Simulation summary

formula & space group & case & method & remark & top zone-centre optical mode [cm^-1] \\
\hline
ordered MgS0.8Te0.2 & I-4m2, No. 119 & +2.25% biaxial strain in the (001) plane, other dimensions held & DFT-PBEsol & without LO-TO splitting & 358 \\
GaTa2C MAX phase & P6_3/mmc, No. 194 & -1.2% biaxial strain in the (0001) plane & DFT-r2SCAN & without LO-TO splitting & 679 \\